{"compound": "trigonal ZrHg3S2F6", "space_group": "P-3m1, no. 164", "method": "r²SCAN", "effective hole mass parallel to the ab plane [m₀]": 4.3, "mh* (∥ c) [m₀]": 2.6}
{"compound": "monoclinic Hg7P6Br4", "space_group": "P21/c, no. 14", "method": "r²SCAN", "effective mass of holes normal to the (100) plane [m₀]": 0.54, "mh* along b [m₀]": 0.59, "mh* (∥ c) [m₀]": 1.0}
{"compound": "triclinic C16H24CoN6O12", "space_group": "P-1, no. 2", "method": "r2SCAN+rVV10", "mh* (∥ c) [m₀]": 49}
{"compound": "rhombohedral CsWBr6 (cesium hexabromotungstate(V))", "space_group": "R3m, no. 160", "method": "r2SCAN+U+rVV10", "effective hole mass parallel to the ab plane [m₀]": 3.5, "mh* (∥ c) [m₀]": 4.9}
{"compound": "monoclinic YMn2AlO8B2", "space_group": "Pc, no. 7", "method": "r2SCAN+U", "effective mass of holes at 3° to the bc-plane normal [m₀]": 7.3, "effective mass of holes at 3° to the c-axis [m₀]": 17}
{"compound": "monoclinic BiK3Cl6", "space_group": "P21/c, no. 14", "method": "r2SCAN+rVV10", "hole effective mass at 2° from the normal to the ab plane [m₀]": 5.2, "mh* along b [m₀]": 7.8, "valence-band hole effective mass at an angle of 2° to a [m₀]": 9.9}
{"compound": "rhombohedral NpCa2KO6", "space_group": "R3, no. 146", "method": "r²SCAN", "effective hole mass parallel to the ab plane [m₀]": 4.8, "mh* (∥ c) [m₀]": 4.9}
{"compound": "triclinic MnO5S", "space_group": "P-1, no. 2", "method": "r2SCAN+U", "mh* (∥ c) [m₀]": 0.40}
{"compound": "rhombohedral CoAgSe2", "space_group": "R3m, no. 160", "method": "r²SCAN", "effective hole mass parallel to the ab plane [m₀]": 1.4, "mh* (∥ c) [m₀]": 1.3}
{"compound": "CsK2AuO2", "space_group": "Pnma", "method": "r²SCAN", "mh* along b [m₀]": 15, "mh* (∥ a) [m₀]": 17, "mh* (∥ c) [m₀]": 20}
{"compound": "orthorhombic PuBa3Se7", "space_group": "Imm2, no. 44", "method": "r2SCAN+rVV10", "mh* along b [m₀]": 0.61, "mh* (∥ a) [m₀]": 1.8, "mh* (∥ c) [m₀]": 3.6}
{"compound": "trigonal SnCsAsBr6", "space_group": "P312, no. 149", "method": "r2SCAN+rVV10", "effective hole mass parallel to the ab plane [m₀]": 17, "mh* (∥ c) [m₀]": 23}
{"compound": "trigonal HfLaSbO6", "space_group": "P-31c, no. 163", "method": "r²SCAN", "effective hole mass parallel to the ab plane [m₀]": 5.0, "mh* (∥ c) [m₀]": 6.1}
{"compound": "monoclinic MnCuRbBr6", "space_group": "C2, no. 5", "method": "r2SCAN+U+rVV10", "mh* along b [m₀]": 9.1, "hole eff. mass (11° from [101]) [m₀]": 12, "hole eff. mass (13° from [10−1]) [m₀]": 36}
{"compound": "monoclinic In2Ag2Te3Se", "space_group": "C2, no. 5", "method": "r2SCAN+rVV10", "valence-band hole effective mass at an angle of 2° to a [m₀]": 0.33, "mh* along b [m₀]": 0.63, "hole effective mass at 2° from the normal to the ab plane [m₀]": 0.68}
{"compound": "GeTe2O6", "space_group": "C2/c", "method": "r²SCAN", "effective mass of holes at 5° to the c-axis [m₀]": 1.9, "effective mass of holes at 5° to the bc-plane normal [m₀]": 5.9, "mh* along b [m₀]": 6.4}
{"compound": "triclinic TaMnCa2O6", "space_group": "P-1, no. 2", "method": "r2SCAN+U", "valence-band hole effective mass at an angle of 14° to a [m₀]": 3.3, "hole effective mass at 2° from the normal to the ab plane [m₀]": 8.3, "hole effective mass at 14° from the normal to the ac plane [m₀]": 21}
{"compound": "monoclinic TaTl2RbF8", "space_group": "P2/m, no. 10", "method": "r²SCAN", "mh* along b [m₀]": 1.1, "effective mass of holes at 4° to the bc-plane normal [m₀]": 5.6, "effective mass of holes at 4° to the c-axis [m₀]": 23}
{"compound": "NaNdSeS", "space_group": "R3m", "method": "r2SCAN+rVV10", "effective hole mass parallel to the ab plane [m₀]": 1.0, "mh* (∥ c) [m₀]": 1.9}
{"compound": "Ba3Y2WO9", "space_group": "Immm", "method": "r²SCAN", "mh* along b [m₀]": 0.27}
{"compound": "triclinic CdBrCl2", "space_group": "P-1, no. 2", "method": "r2SCAN+rVV10", "mh* (∥ a) [m₀]": 1.1}
{"compound": "Co6OF11", "space_group": "Cm", "method": "r2SCAN+U", "valence-band hole effective mass at an angle of 3° to a [m₀]": 20, "mh* along b [m₀]": 38, "hole effective mass at 3° from the normal to the ab plane [m₀]": 50}
{"compound": "triclinic C9H8ClNO3", "space_group": "P-1, no. 2", "method": "r2SCAN+rVV10", "hole eff. mass (6° from [110]) [m₀]": 3.5, "hole eff. mass (12° from [101]) [m₀]": 7.3, "hole eff. mass (20° from [1−10]) [m₀]": 37}
{"compound": "trigonal SnCa2Se3", "space_group": "P-3m1, no. 164", "method": "r2SCAN+rVV10", "effective hole mass parallel to the ab plane [m₀]": 0.66, "mh* (∥ c) [m₀]": 0.28}